Relaxed structures from a DFT study of these cases:
- an O vacancy with added H near the interface of monoclinic HfO2(001) on amorphous SiO2
- an O vacancy near the interface of monoclinic HfO2(001) on amorphous SiO2

They can include metastable forms and reference structures, such as a clean host or a free molecule. Learned potentials proposed many of the starting structures, and made any amorphous part.

A periodic cell (HHf50O177Si39, charge +3), relaxed in HSE06:
267
Lattice="11.4649 0 0 0.1224 11.5557 0 0 0 26.6217" pbc="T T T"
O 10.495 1.808 0.115
O 0.54 4.051 0.06
O 2.89 8.613 0.112
O 7.946 8.809 0.115
O 3.447 11.291 0.119
O 1.194 6.714 0.227
O 6.138 4.112 0.32
O 2.794 2.259 0.54
O 9.646 5.266 0.547
O 0.601 9.278 0.526
O 7.457 0.22 0.648
Hf 5.693 11.363 0.637
O 5.467 6.961 0.79
Hf 3.551 6.744 0.929
Hf 10.006 8.985 0.962
Hf 0.788 2.203 1.213
Hf 7.749 4.463 1.233
Hf 9.132 0.76 1.398
Hf 4.71 3.155 1.381
Hf 0.13 5.561 1.573
Hf 2.402 10.066 1.56
Hf 6.822 7.978 1.667
O 1.186 0.278 1.807
O 8.296 2.658 1.826
O 3.594 4.867 1.779
O 5.823 9.698 1.895
O 10.637 7.331 2.033
O 5.464 1.432 2.392
O 10.13 10.666 2.428
O 7.75 6.14 2.474
O 0.904 3.749 2.554
O 3.273 8.324 2.6
O 10.819 1.724 2.746
O 8.612 8.645 2.733
O 6.303 4.004 2.832
O 3.834 10.93 2.829
O 1.654 6.247 2.853
O 8.149 0.53 3.306
O 3.534 2.817 3.264
O 10.328 5.088 3.251
O 1.244 9.701 3.32
O 5.898 7.556 3.513
Hf 0.322 11.516 3.646
Hf 7.131 2.253 3.658
Hf 2.608 4.584 3.678
Hf 9.489 6.932 3.693
Hf 4.822 9.306 3.742
Hf 3.961 1.018 4.031
Hf 10.846 3.317 4.138
Hf 6.318 5.661 4.148
Hf 1.757 7.892 4.139
Hf 8.661 10.269 4.089
O 1.925 0.76 4.437
O 8.842 3.017 4.52
O 4.317 5.371 4.481
O 6.644 10.012 4.469
O 11.214 7.524 4.61
O 5.85 1.27 5.061
O 1.285 3.581 5.127
O 8.204 5.891 5.134
O 10.536 10.498 5.085
O 3.631 8.199 5.193
O 11.127 1.422 5.341
O 6.58 3.734 5.39
O 2.049 6.016 5.426
O 8.929 8.342 5.394
O 4.354 10.653 5.394
O 3.589 1.971 5.968
O 10.484 4.349 5.989
O 1.369 8.882 6.029
O 8.27 11.256 5.951
O 5.956 6.543 6.075
Hf 1.579 1.691 6.261
Hf 8.465 4.032 6.317
Hf 3.938 6.317 6.326
Hf 10.835 8.586 6.339
Hf 6.275 10.933 6.275
Hf 9.883 0.395 6.694
Hf 5.329 2.703 6.699
Hf 0.75 5.023 6.763
Hf 7.692 7.316 6.776
Hf 3.112 9.61 6.768
O 8.95 2.209 7.144
O 4.329 4.468 7.138
O 6.675 9.082 7.122
O 2.069 11.354 7.053
O 11.322 6.826 7.297
O 6.205 1.01 7.686
O 1.638 3.327 7.743
O 10.869 10.249 7.692
O 8.565 5.646 7.795
O 3.988 7.897 7.805
O 0.08 1.272 7.946
O 7.007 3.608 7.99
O 2.439 5.878 8.007
O 4.767 10.491 7.97
O 9.345 8.172 8.053
O 8.841 0.077 8.547
O 4.338 2.404 8.621
O 11.188 4.704 8.698
O 6.638 7.018 8.734
O 2.086 9.277 8.765
Hf 1.025 11.067 8.841
Hf 7.892 1.852 8.886
Hf 3.309 4.116 8.911
Hf 5.663 8.781 8.919
Hf 10.226 6.496 9.074
Hf 4.709 0.551 9.282
Hf 9.365 9.818 9.347
Hf 0.109 2.839 9.355
Hf 7.094 5.17 9.407
Hf 2.459 7.363 9.359
O 2.681 0.305 9.593
O 7.373 9.588 9.697
O 5.05 4.907 9.845
O 9.603 2.436 9.89
O 0.535 7.191 10.035
O 6.557 0.828 10.287
O 2.03 2.991 10.329
O 11.264 10.043 10.275
O 8.948 5.344 10.385
O 0.42 0.931 10.517
O 7.289 3.278 10.538
O 4.219 7.737 10.524
O 2.718 5.48 10.562
O 5.12 10.13 10.558
H 2.79 10.677 10.679
O 9.605 7.92 10.757
O 8.967 10.939 11.147
O 4.276 1.405 11.202
O 11.264 3.712 11.322
Hf 2.255 1.209 11.488
O 6.68 6.072 11.546
Hf 9.196 3.646 11.593
Hf 4.702 5.841 11.619
Hf 7.052 10.497 11.563
O 2.589 10.583 11.649
Hf 6.11 2.193 11.81
Hf 11.4 8.363 11.758
Hf 10.591 0.035 11.863
Hf 1.592 4.431 11.953
Hf 4.056 9.255 12.056
O 2.016 7.955 12.324
O 7.312 8.748 12.33
Hf 8.304 7.066 12.399
O 4.905 3.83 12.486
O 10.942 9.93 12.784
O 7.174 0.679 12.895
O 9.631 1.633 12.858
O 2.518 2.824 12.9
O 7.619 3.076 13.029
O 9.425 5.029 13.034
O 0.834 0.649 13.107
O 3.089 5.562 13.062
O 5.316 10.576 13.061
O 10.438 7.266 13.199
O 4.35 7.617 13.203
O 0.595 5.354 13.339
Si 2.801 7.094 13.511
Si 3.978 3.05 13.604
O 4.792 1.607 13.686
Si 8.226 1.708 13.683
Si 10.607 5.757 13.886
Si 5.043 0.064 14.314
O 8.074 6.974 14.349
O 1.624 9.935 14.276
Si 0.846 11.371 14.509
O 3.86 3.648 15.038
O 2.248 7.482 14.967
O 3.874 11.094 15.056
O 10.796 11.127 15.064
O 8.162 1.696 15.29
O 6.173 0.189 15.418
O 10.562 5.401 15.451
Si 1.593 8.87 15.519
O 8.966 9.168 15.505
O 1.529 0.499 15.746
Si 8.259 7.71 15.771
O 11.511 8.722 15.901
Si 10.335 9.853 16
Si 6.867 1.383 16.277
Si 2.89 11.17 16.342
O 5.929 2.709 16.371
O 6.824 7.87 16.448
Si 4.58 3.618 16.5
O 2.437 9.638 16.675
O 4.811 5.173 16.801
O 9.129 6.898 16.88
Si 10.353 5.861 17.018
O 3.498 2.978 17.488
O 0.232 6.598 17.511
O 10.206 10.367 17.497
O 3.461 0.349 17.569
O 4.613 7.731 17.644
O 7.177 0.81 17.737
Si 6.118 8.334 17.815
Si 4.236 6.178 17.949
O 6.351 9.92 17.872
O 10.087 4.697 18.143
O 2.658 6.02 18.11
Si 3.098 1.71 18.398
O 1.53 1.675 18.712
Si 1.24 6.402 18.76
Si 7.031 11.093 18.754
Si 10.067 10.609 19.084
O 6.678 7.714 19.211
O 4.995 5.694 19.277
O 10.748 0.394 19.445
O 8.474 10.717 19.39
Si 10.74 4.4 19.644
O 1.355 7.753 19.608
O 4.024 1.764 19.692
O 0.671 5.217 19.69
Si 0.396 1.478 19.86
O 11.052 2.858 19.944
O 10.761 9.395 19.897
O 5.93 11.371 19.889
Si 6.165 6.45 20.083
O 7.394 5.457 20.329
Si 0.739 8.937 20.493
O 1.817 10.154 20.463
Si 4.826 0.797 20.707
O 9.803 4.868 20.875
O 1.171 1.021 21.226
O 5.863 1.699 21.531
Si 8.352 4.994 21.543
O 5.49 6.826 21.514
O 3.666 0.027 21.564
Si 2.189 11.257 21.603
O 5.257 4.183 21.987
O 0.558 8.484 22.043
O 7.781 3.573 22.138
Si 6.28 2.99 22.378
Si 5.055 5.681 22.571
O 8.326 6.147 22.706
O 1.712 10.61 23.035
O 3.56 5.788 23.109
Si 0.761 9.319 23.409
O 6.076 2.465 23.912
O 6.014 5.803 23.869
Si 7.413 6.56 23.991
O 10.791 9.771 23.984
O 10.145 0.664 24.344
O 7.15 8.125 24.256
O 11.244 2.953 24.424
O 1.717 4.647 24.368
O 8.291 10.386 24.511
O 3.542 1.389 24.602
Si 3.23 5.132 24.553
O 1.356 8.391 24.6
O 10.72 5.466 24.776
Si 9.819 10.733 24.809
Si 4.819 2.396 24.897
O 4.136 3.845 24.961
Si 0.343 4.324 25.065
Si 11.099 1.584 25.212
O 8.148 5.985 25.329
Si 7.293 9.37 25.282
O 1.135 1.066 25.716
O 3.459 6.176 25.712
O 5.956 10.146 25.713
Si 9.688 6.17 25.785
Si 2.777 1.064 25.991
O 10.151 7.674 26.038
Si 1.394 8.191 26.191
O 5.215 1.783 26.377
O 9.974 10.737 26.438

A periodic cell (HHf50O177Si39, charge +3), relaxed in HSE06:
267
Lattice="11.4649 0 0 0.1224 11.5557 0 0 0 26.6217" pbc="T T T"
O 0.536 4.076 0.048
O 10.493 1.829 0.106
O 2.887 8.637 0.085
O 7.946 8.842 0.108
O 3.446 11.318 0.105
O 1.199 6.733 0.223
O 6.13 4.139 0.315
O 2.786 2.29 0.52
O 9.641 5.285 0.542
O 0.597 9.302 0.501
O 7.453 0.256 0.63
Hf 5.69 11.392 0.633
O 5.477 7.001 0.75
Hf 3.565 6.774 0.897
Hf 10.005 9.01 0.953
Hf 0.785 2.23 1.205
Hf 7.743 4.488 1.228
Hf 9.125 0.787 1.392
Hf 4.701 3.181 1.374
Hf 2.398 10.09 1.539
Hf 0.128 5.582 1.565
Hf 6.824 8.002 1.658
O 1.194 0.312 1.803
O 8.295 2.686 1.824
O 3.602 4.907 1.773
O 5.83 9.727 1.887
O 10.637 7.355 2.022
O 5.46 1.459 2.386
O 10.125 10.693 2.418
O 0.898 3.774 2.542
O 7.743 6.166 2.464
O 3.271 8.35 2.575
O 10.82 1.744 2.746
O 8.613 8.669 2.724
O 6.298 4.027 2.829
O 3.83 10.954 2.81
O 1.642 6.263 2.856
O 3.505 2.833 3.228
O 10.318 5.109 3.237
O 8.136 0.552 3.29
O 1.226 9.721 3.271
O 5.881 7.574 3.49
Hf 0.327 11.541 3.639
Hf 7.127 2.279 3.656
Hf 2.609 4.611 3.671
Hf 9.492 6.958 3.684
Hf 4.823 9.336 3.726
Hf 3.957 1.045 4.018
Hf 10.847 3.346 4.132
Hf 6.309 5.687 4.143
Hf 1.758 7.928 4.112
Hf 8.661 10.299 4.081
O 1.927 0.749 4.464
O 8.843 3.027 4.521
O 4.312 5.377 4.496
O 6.647 10.03 4.462
O 11.219 7.547 4.596
O 5.843 1.298 5.055
O 1.286 3.62 5.114
O 8.198 5.916 5.12
O 10.534 10.535 5.082
O 3.629 8.229 5.176
O 11.137 1.455 5.355
O 6.579 3.756 5.393
O 2.055 6.063 5.435
O 8.941 8.371 5.378
O 4.361 10.695 5.367
O 3.582 2.051 5.916
O 1.358 8.999 5.936
O 8.272 11.305 5.936
O 10.483 4.388 5.963
O 5.95 6.589 6.053
Hf 1.584 1.732 6.27
Hf 8.468 4.046 6.309
Hf 3.933 6.35 6.337
Hf 10.847 8.627 6.317
Hf 6.276 10.97 6.261
Hf 9.893 0.415 6.705
Hf 5.308 2.73 6.701
Hf 3.104 9.646 6.737
Hf 0.749 5.065 6.751
Hf 7.697 7.338 6.751
O 6.708 9.12 7.102
O 8.972 2.237 7.165
O 4.35 4.514 7.168
O 2.184 11.461 7.155
O 11.319 6.868 7.267
O 6.188 1.048 7.686
O 1.623 3.376 7.735
O 10.886 10.274 7.71
O 8.566 5.663 7.772
O 3.997 7.951 7.789
O 4.775 10.517 7.944
O 0.101 1.278 7.962
O 7.006 3.62 7.987
O 2.444 5.93 8.05
O 9.34 8.202 8.038
O 8.821 0.075 8.538
O 4.221 2.376 8.587
O 11.125 4.721 8.63
O 1.994 9.262 8.559
O 6.646 7.023 8.687
Hf 7.877 1.858 8.879
Hf 3.309 4.185 8.928
Hf 5.697 8.803 8.882
Hf 1.071 11.073 8.879
Hf 10.202 6.517 9.028
Hf 4.675 0.547 9.293
Hf 0.076 2.897 9.323
Hf 7.084 5.187 9.388
Hf 2.501 7.497 9.39
Hf 9.392 9.825 9.352
O 7.412 9.546 9.724
O 2.681 0.087 9.893
O 9.594 2.43 9.904
O 5.082 4.875 9.853
O 0.545 7.118 9.961
O 6.528 0.827 10.273
O 1.985 3.076 10.313
O 11.272 10.092 10.324
O 8.928 5.369 10.379
O 4.374 7.731 10.438
O 0.38 1.016 10.524
O 7.287 3.287 10.53
O 5.141 10.161 10.49
O 2.813 5.529 10.627
O 9.693 7.89 10.738
O 8.964 10.997 11.129
O 4.256 1.499 11.159
O 11.237 3.847 11.257
O 2.129 8.999 11.274
Hf 2.243 1.384 11.408
Hf 9.176 3.687 11.554
Hf 4.721 5.809 11.633
O 6.695 6.119 11.55
Hf 7.037 10.474 11.558
Hf 0.134 8.184 11.675
Hf 10.586 0.043 11.809
Hf 6.119 2.18 11.814
Hf 3.951 9.22 11.848
Hf 1.506 4.603 12.048
Hf 8.378 7.049 12.389
O 7.453 8.792 12.387
O 5 3.845 12.486
O 1.522 6.853 12.536
O 10.742 9.758 12.752
O 7.18 0.633 12.897
O 9.692 1.532 12.913
O 2.518 2.893 12.853
O 0.98 0.395 12.974
O 7.676 3.01 13.001
O 4.069 7.586 13.02
O 5.213 10.626 12.951
O 9.325 5.006 13.061
O 10.522 7.107 13.17
O 3.262 5.304 13.295
H 10.203 9.569 13.528
O 4.807 1.668 13.615
Si 3.964 3.155 13.578
Si 2.733 6.807 13.615
Si 8.254 1.647 13.675
O 0.438 4.816 13.651
Si 10.55 5.615 13.959
Si 5.023 0.115 14.214
O 1.663 9.749 14.198
O 8.144 6.995 14.361
Si 0.947 11.229 14.437
O 10.871 11.009 14.942
O 3.837 11.181 14.961
O 3.819 3.49 15.098
O 2.325 7.367 15.066
O 8.164 1.636 15.281
O 6.124 0.184 15.366
O 10.375 5.395 15.542
Si 1.704 8.787 15.547
O 9.105 9.153 15.466
O 1.508 0.381 15.717
Si 8.315 7.729 15.778
O 0.171 8.74 16.015
Si 10.44 9.848 16.043
Si 6.851 1.341 16.25
Si 2.95 11.169 16.306
O 5.949 2.686 16.389
O 6.864 7.954 16.403
Si 4.586 3.571 16.517
O 2.597 9.609 16.617
O 4.801 5.145 16.744
O 9.136 6.993 16.979
Si 10.306 5.88 17.096
O 3.484 0.373 17.531
O 0.247 6.55 17.514
O 10.263 10.476 17.478
O 3.532 2.997 17.575
O 4.647 7.683 17.604
O 7.167 0.76 17.706
Si 6.135 8.318 17.791
Si 4.261 6.137 17.922
O 6.304 9.907 17.899
O 2.684 6.005 18.128
O 10.042 4.741 18.242
Si 3.107 1.698 18.42
O 1.534 1.637 18.713
Si 1.262 6.389 18.766
Si 7.029 11.071 18.753
Si 10.085 10.632 19.085
O 5.058 5.637 19.224
O 6.713 7.674 19.166
O 8.486 10.686 19.354
O 10.736 0.413 19.509
O 1.377 7.761 19.586
O 4.017 1.708 19.722
Si 10.754 4.417 19.707
O 0.688 5.232 19.726
O 10.789 9.393 19.845
Si 0.415 1.482 19.886
O 5.968 11.364 19.92
O 11.092 2.872 19.967
Si 6.2 6.417 20.051
O 7.44 5.448 20.336
Si 0.756 8.941 20.474
O 1.832 10.161 20.458
Si 4.847 0.772 20.739
O 9.842 4.862 20.962
O 1.21 1.025 21.239
O 5.874 1.698 21.547
O 5.489 6.81 21.46
Si 8.37 5 21.579
Si 2.212 11.249 21.614
O 3.817 11.548 21.597
O 5.266 4.185 21.977
O 0.547 8.495 22.02
O 7.788 3.581 22.166
Si 6.286 2.996 22.388
Si 5.053 5.689 22.544
O 8.322 6.169 22.722
O 1.716 10.6 23.035
O 3.554 5.797 23.074
Si 0.75 9.319 23.397
O 5.999 5.834 23.849
O 6.077 2.482 23.922
Si 7.398 6.585 23.998
O 10.783 9.786 23.966
O 10.147 0.683 24.332
O 1.703 4.684 24.35
O 7.137 8.151 24.256
O 11.244 2.971 24.414
Si 3.221 5.157 24.526
O 8.288 10.409 24.497
O 3.537 1.412 24.59
O 1.338 8.383 24.582
O 10.7 5.481 24.766
Si 9.817 10.753 24.797
Si 4.81 2.421 24.893
O 4.124 3.869 24.937
Si 0.334 4.348 25.053
Si 11.096 1.604 25.204
O 8.129 6.008 25.338
Si 7.288 9.4 25.278
O 1.131 1.081 25.704
O 3.458 6.205 25.681
O 5.952 10.178 25.706
Si 9.676 6.188 25.781
Si 2.771 1.088 25.978
O 10.143 7.691 26.031
Si 1.389 8.206 26.177
O 5.202 1.811 26.373
O 9.972 10.758 26.425

A periodic cell (HHf50O177Si39, charge +2, net moment 1 μB), relaxed in HSE06:
267
Lattice="11.4649 0 0 0.1224 11.5557 0 0 0 26.6217" pbc="T T T"
O 10.507 1.827 0.118
O 0.529 4.074 0.063
O 2.9 8.632 0.101
O 7.958 8.824 0.096
O 3.462 11.322 0.094
O 1.199 6.731 0.238
O 6.185 4.134 0.315
O 2.807 2.296 0.518
O 9.648 5.309 0.515
O 0.614 9.308 0.515
O 7.474 0.267 0.616
Hf 5.714 11.398 0.633
O 5.477 7.007 0.77
Hf 3.566 6.776 0.955
Hf 10.022 9.013 0.962
Hf 0.804 2.236 1.215
Hf 7.784 4.491 1.246
Hf 9.144 0.786 1.398
Hf 4.743 3.183 1.367
Hf 2.427 10.101 1.542
Hf 0.141 5.583 1.576
Hf 6.843 8 1.66
O 1.216 0.317 1.789
O 8.339 2.693 1.836
O 3.645 4.897 1.778
O 5.871 9.738 1.887
O 10.655 7.357 2.02
O 5.494 1.464 2.369
O 10.151 10.698 2.414
O 0.929 3.782 2.549
O 7.769 6.177 2.465
O 3.307 8.366 2.58
O 8.638 8.677 2.723
O 10.85 1.752 2.751
O 6.334 4.032 2.834
O 1.698 6.273 2.829
O 3.869 10.968 2.795
O 3.556 2.849 3.228
O 10.332 5.111 3.229
O 8.155 0.557 3.279
O 1.263 9.737 3.27
O 5.914 7.591 3.492
Hf 0.242 0.001 3.643
Hf 7.171 2.295 3.669
Hf 2.651 4.619 3.677
Hf 9.519 6.972 3.697
Hf 4.864 9.356 3.729
Hf 3.998 1.059 4.015
Hf 10.886 3.358 4.145
Hf 1.792 7.937 4.112
Hf 8.7 10.312 4.083
Hf 6.342 5.702 4.154
O 1.964 0.79 4.43
O 8.886 3.018 4.545
O 4.347 5.403 4.487
O 6.689 10.036 4.471
O 11.252 7.554 4.587
O 5.885 1.325 5.046
O 1.328 3.642 5.11
O 8.236 5.939 5.119
O 10.57 10.559 5.057
O 3.666 8.255 5.162
O 11.182 1.476 5.356
O 6.631 3.789 5.393
O 2.089 6.085 5.421
O 8.984 8.397 5.386
O 4.408 10.723 5.354
O 3.627 2.059 5.913
O 1.394 8.997 5.915
O 8.314 11.351 5.918
O 10.526 4.422 5.952
O 5.984 6.621 6.05
Hf 1.63 1.752 6.267
Hf 8.517 4.075 6.326
Hf 3.96 6.383 6.346
Hf 10.891 8.642 6.324
Hf 6.322 10.989 6.267
Hf 9.935 0.435 6.703
Hf 5.352 2.767 6.699
Hf 3.138 9.669 6.72
Hf 0.798 5.085 6.762
Hf 7.725 7.37 6.766
O 4.387 4.547 7.135
O 6.772 9.165 7.125
O 2.178 11.463 7.07
O 9.074 2.291 7.22
O 11.366 6.887 7.276
O 10.909 10.303 7.644
O 6.261 1.078 7.676
O 1.672 3.386 7.722
O 8.601 5.692 7.76
O 4.029 7.987 7.771
O 4.825 10.549 7.931
O 0.14 1.299 7.976
O 7.062 3.643 7.984
O 2.475 5.956 8.039
O 9.386 8.207 8.066
O 8.835 0.087 8.525
O 2.02 9.302 8.505
O 4.319 2.446 8.561
O 11.17 4.723 8.634
O 6.686 7.071 8.672
Hf 7.953 1.891 8.903
Hf 3.364 4.235 8.931
Hf 5.704 8.839 8.915
Hf 1.117 11.104 8.857
Hf 10.282 6.547 9.063
Hf 4.774 0.607 9.257
Hf 0.187 2.906 9.346
Hf 9.38 9.842 9.347
Hf 7.15 5.239 9.372
Hf 2.518 7.567 9.421
O 2.768 0.226 9.709
O 5.142 4.962 9.814
O 7.404 9.549 9.789
O 0.554 7.166 10
O 9.687 2.276 10.066
O 11.228 10.203 10.196
O 6.622 0.88 10.276
O 2.064 3.152 10.29
O 9.011 5.386 10.34
O 4.405 7.817 10.402
O 7.382 3.354 10.512
O 5.149 10.252 10.524
O 0.562 1.044 10.55
O 2.869 5.607 10.597
O 9.743 7.976 10.829
O 4.366 1.593 11.086
O 2.114 8.962 11.121
O 11.284 3.879 11.237
O 8.972 10.964 11.164
Hf 2.428 1.282 11.429
O 6.778 6.208 11.509
Hf 9.237 3.751 11.56
Hf 4.784 5.959 11.567
Hf 7.04 10.507 11.625
Hf 10.544 0.224 11.668
Hf 0.175 8.314 11.745
Hf 6.189 2.26 11.801
Hf 3.861 9.461 11.875
Hf 1.568 4.632 11.975
O 5.084 3.958 12.411
O 1.537 6.87 12.515
Hf 8.405 7.13 12.473
O 7.488 8.858 12.495
O 11.33 10.199 12.674
O 2.58 2.931 12.806
O 7.198 0.693 12.902
O 9.723 1.53 13.031
O 7.753 3.066 13.004
O 9.426 5.088 13.038
O 4.036 7.7 12.959
O 5.241 10.688 13.03
O 0.856 0.661 13.214
O 3.346 5.336 13.219
O 10.564 7.222 13.276
Si 4.015 3.335 13.512
O 4.893 1.83 13.552
O 0.51 4.842 13.611
Si 2.776 6.831 13.562
Si 8.257 1.682 13.712
H 0.903 1.405 13.831
Si 10.652 5.679 13.957
O 1.639 9.454 14.056
Si 4.917 0.276 14.178
Si 0.559 10.755 14.182
O 8.028 6.89 14.395
O 3.444 0.054 14.741
O 10.567 10.519 14.913
O 3.863 3.593 15.054
O 2.418 7.215 15.079
O 8.05 1.673 15.309
O 5.928 0.264 15.414
O 10.491 5.42 15.538
Si 1.821 8.662 15.505
O 1.226 11.486 15.561
Si 8.14 7.371 15.925
O 9.154 8.63 15.993
Si 2.726 11.181 16.06
O 0.362 8.607 16.154
Si 10.46 9.517 16.184
Si 6.743 1.374 16.279
O 2.852 9.579 16.335
O 6.684 7.775 16.444
O 5.87 2.729 16.497
Si 4.495 3.605 16.538
O 4.683 5.165 16.858
O 8.681 6.292 17.023
Si 10.141 5.616 17.12
O 3.132 0.4 17.339
O 3.367 2.995 17.504
O 4.449 7.715 17.642
O 10.389 10.329 17.551
O 7.103 0.735 17.701
O 11.299 6.565 17.736
Si 5.966 8.29 17.785
O 6.239 9.872 17.83
O 2.43 6.045 18.004
Si 4.031 6.176 17.954
O 10.1 4.35 18.157
Si 2.932 1.674 18.316
Si 6.986 11.012 18.703
O 1.39 1.704 18.752
Si 1.048 6.343 18.788
Si 10.057 10.549 19.109
O 6.519 7.685 19.189
O 4.734 5.738 19.337
O 8.444 10.605 19.281
O 3.939 1.55 19.543
O 10.668 0.35 19.554
Si 10.693 4.264 19.701
O 0.62 5.095 19.717
O 1.255 7.668 19.659
O 5.957 11.297 19.906
Si 0.336 1.417 19.955
O 10.7 9.347 19.98
Si 5.997 6.436 20.069
O 10.993 2.776 20.202
O 7.223 5.421 20.269
Si 0.683 8.872 20.539
O 1.788 10.066 20.476
Si 4.785 0.722 20.634
O 9.68 4.88 20.796
O 1.184 0.933 21.258
O 5.74 1.75 21.41
Si 8.23 4.997 21.462
O 5.42 6.847 21.53
O 3.794 11.498 21.541
Si 2.2 11.168 21.606
O 5.177 4.21 22.006
O 7.694 3.568 22.066
O 0.527 8.428 22.088
Si 6.194 2.989 22.313
Si 5.008 5.709 22.6
O 8.237 6.164 22.613
O 1.749 10.537 23.048
O 3.521 5.832 23.152
Si 0.762 9.284 23.434
O 6.038 2.417 23.834
O 5.992 5.835 23.877
Si 7.399 6.59 23.945
O 10.809 9.786 23.998
O 7.144 8.156 24.226
O 10.153 0.681 24.339
O 11.205 2.982 24.43
O 1.737 4.589 24.388
O 8.305 10.4 24.496
O 3.529 1.417 24.583
Si 3.228 5.133 24.584
O 1.355 8.353 24.612
O 10.764 5.516 24.76
Si 9.828 10.751 24.81
Si 4.821 2.4 24.87
O 4.181 3.868 24.948
Si 0.34 4.338 25.068
Si 11.096 1.606 25.213
O 8.188 6.02 25.246
Si 7.3 9.389 25.269
O 1.138 1.096 25.699
O 3.444 6.166 25.749
O 5.97 10.174 25.704
Si 9.708 6.212 25.754
Si 2.777 1.095 25.979
O 10.168 7.713 26.023
Si 1.401 8.202 26.205
O 5.232 1.806 26.347
O 9.981 10.761 26.435
